We ran DFT-LDA on polar orthorhombic (Pca2_1) ZrO₂, La on 12.5% of cation sites, Si on 6.25% of cation sites, compensating O vacancies on 3.12% of O sites (stress-free, one quasi-random Zr26La4Si2O62 cell, single domain, axis 1 the long one and 3 along the polarization as counted from fluorite) (remark: not checked against measurements; the polar phase is strongly distorted; functionals disagree widely) and found that its e33 is -2.47 C/m2.